Calculated properties

Crystal  Symmetry  System  Theory  Result
V4NiGa  Cmmm  (100) surface, 5.9 Å film  HISS  average DOS within approximately ±0.2 eV of the Fermi level 0.539 states/eV per atom
β-TaNO  P21/c  Y substituting for Ta, 1 in 8  r2SCAN  substitution energy E_sub 2.10 eV